Simulation summary

DFT-PBEsol predicts that a (110)-oriented RhPtGe surface (space group F-43m) (t_film = 6.1 Å) has an average DOS within approximately ±0.2 eV of the Fermi level of 0.832 states/eV per atom.

SG4 gives AgCuTeO (space group P4/nmm) (remark: doubtful) an average DOS within approximately ±0.2 eV of the Fermi level of 0.587 states/eV per atom.

vdW-DF3-opt2 gives the (100) surface of SrAu2Ag2 (space group I4/mmm) (4.1 Å film) (remark: doubtful) an average DOS within approximately ±0.2 eV of the Fermi level of 0.258 states/eV per atom.

BEEF-vdW predicts that a (010)-oriented CaYRhGa surface (space group Amm2) (t_film = 6.0 Å) has an average DOS within approximately ±0.2 eV of the Fermi level of 0.918 states/eV per atom.

DFT-PBEsol gives a (010)-oriented CoCu2Al4 surface (space group Cm) (t_film = 6.9 Å) an average DOS within approximately ±0.2 eV of the Fermi level of 0.570 states/eV per atom.

DFT-r2SCAN predicts that a (100)-oriented Zr2Nb surface (space group P4/nmm) (t_film = 8.3 Å) has an average DOS within approximately ±0.2 eV of the Fermi level of 1.311 states/eV per atom.

DFT-r2SCAN predicts that a (110)-oriented HfIrSn surface (space group F-43m) (t_film = 11.1 Å) has an average DOS within approximately ±0.2 eV of the Fermi level of 0.786 states/eV per atom.

HISS gives a (10-11)-oriented Ni surface (space group R-3m) (t_film = 10.5 Å) (remark: doubtful: the cells may be in different spin or electronic states, so their differences needn't come from the stated change) an average DOS within approximately ±0.2 eV of the Fermi level of 0.201 states/eV per atom, a spin polarisation of the electronic states near the Fermi level of -2.39 % and a largest atomic spin magnetic moment of 1.056 μ_B.

r2SCAN+SOC gives Zr2AlSi2 (space group Immm) an average DOS within approximately ±0.2 eV of the Fermi level of 0.414 states/eV per atom.

HSE03 gives a (100)-oriented NbNiGe surface (space group Pnma) (t_film = 12.5 Å) an average DOS within approximately ±0.2 eV of the Fermi level of 0.636 states/eV per atom.

r2SCAN+SOC gives the (100) surface of YCu2Zn (space group Pnma) (3.4 Å film) (remark: doubtful) an average DOS within approximately ±0.2 eV of the Fermi level of 0.591 states/eV per atom.

DFT-r2SCAN predicts that a (100)-oriented Ni5In surface (space group Cmmm) (t_film = 5.5 Å) has an average DOS within approximately ±0.2 eV of the Fermi level of 0.961 states/eV per atom, a spin polarisation of the electronic states near the Fermi level of -65.69 % and a largest atomic spin magnetic moment of 0.835 μ_B.

SG4 gives a (010) film of La5RuSn2 (about 12 Å thick (on the ordered crystal's own axes), with Lu for the outermost La) an average DOS within approximately ±0.2 eV of the Fermi level of 0.983 states/eV per atom.

DFT (LDA) predicts that a (100)-oriented PdPtGe surface (space group I-4m2) (t_film = 4.0 Å) (remark: doubtful) has an average DOS within approximately ±0.2 eV of the Fermi level of 0.493 states/eV per atom.

SOGGA gives a (10-11)-oriented V3Cr2Al2 surface (space group R-3m) (t_film = 14.3 Å) (remark: doubtful) an average DOS within approximately ±0.2 eV of the Fermi level of 0.898 states/eV per atom, a spin polarisation of the electronic states near the Fermi level of 9.40 % and a largest atomic spin magnetic moment of 3.103 μ_B.

DFT (LDA) predicts that a (11-20)-oriented CoNiSn4 surface (space group R-3m) (t_film = 4.3 Å) has an average DOS within approximately ±0.2 eV of the Fermi level of 0.803 states/eV per atom.

DFT (LDA) predicts that a (010)-oriented Au8Ag3Al2 surface (space group Cmmm) (t_film = 7.5 Å) has an average DOS within approximately ±0.2 eV of the Fermi level of 0.250 states/eV per atom.

DFT-PBEsol predicts that BaPdZn2 (space group Cmcm) has an average DOS within approximately ±0.2 eV of the Fermi level of 0.451 states/eV per atom.

r2SCAN-L predicts that CoAu8 (space group I4/mmm) (remark: not the ground state; doubtful) has an average DOS within approximately ±0.2 eV of the Fermi level of 0.943 states/eV per atom, a spin polarisation of the electronic states near the Fermi level of -73.26 % and a largest atomic spin magnetic moment of 1.839 μ_B.

DFT-HSE06 predicts that a (100)-oriented SrScPt2Zn surface (space group I-4m2) (t_film = 10.4 Å) has an average DOS within approximately ±0.2 eV of the Fermi level of 0.321 states/eV per atom.

DFT-PBEsol gives HgSb2 (space group I41/amd) (remark: doubtful) an average DOS within approximately ±0.2 eV of the Fermi level of 0.399 states/eV per atom.

rVV10 gives a (010)-oriented PuNiC2 surface (space group Amm2) (t_film = 6.8 Å) an average DOS within approximately ±0.2 eV of the Fermi level of 1.417 states/eV per atom, a spin polarisation of the electronic states near the Fermi level of 68.45 % and a largest atomic spin magnetic moment of 4.610 μ_B.

DFT-HSE06 gives a (100)-oriented YNi2Al2 surface (space group I4/mmm) (t_film = 3.9 Å) an average DOS within approximately ±0.2 eV of the Fermi level of 0.809 states/eV per atom.

WC gives the (0001) surface of TiW3 (space group R-3m) (3.7 Å film) (remark: doubtful) an average DOS within approximately ±0.2 eV of the Fermi level of 0.922 states/eV per atom.

DFT-r2SCAN gives a (110)-oriented YScAgZn surface (space group F-43m) (t_film = 7.3 Å) an average DOS within approximately ±0.2 eV of the Fermi level of 0.965 states/eV per atom.

r2SCAN+D3(BJ) gives Ta4CN (space group C2/m) an average DOS within approximately ±0.2 eV of the Fermi level of 0.378 states/eV per atom.

DFT-HSE06 gives the (10-10) surface of Mn3Rh2Pt (space group P-3m1) (3.7 Å film) an average DOS within approximately ±0.2 eV of the Fermi level of 0.369 states/eV per atom, a spin polarisation of the electronic states near the Fermi level of -44.65 % and a largest atomic spin magnetic moment of 4.420 μ_B.

HSE03 gives a (001)-oriented V8Mo4Cr surface (space group C2/m) (t_film = 9.1 Å) an average DOS within approximately ±0.2 eV of the Fermi level of 0.752 states/eV per atom.

r2SCAN+D3(BJ) gives a (10-10)-oriented Cu11Al surface (space group P-62m) (t_film = 11.4 Å) (remark: doubtful) an average DOS within approximately ±0.2 eV of the Fermi level of 0.347 states/eV per atom.

DFT-PBEsol predicts that a (11-20)-oriented YZrN2 surface (space group R-3m) (t_film = 13.2 Å) has an average DOS within approximately ±0.2 eV of the Fermi level of 0.295 states/eV per atom.

DFT-r2SCAN gives a (001)-oriented ScTi3 surface (space group Pmmn) (t_film = 5.2 Å) an average DOS within approximately ±0.2 eV of the Fermi level of 1.899 states/eV per atom.

DFT-r2SCAN predicts that a (010)-oriented Co2Ge3 surface (space group C2/c) (t_film = 4.9 Å) has an average DOS within approximately ±0.2 eV of the Fermi level of 0.512 states/eV per atom.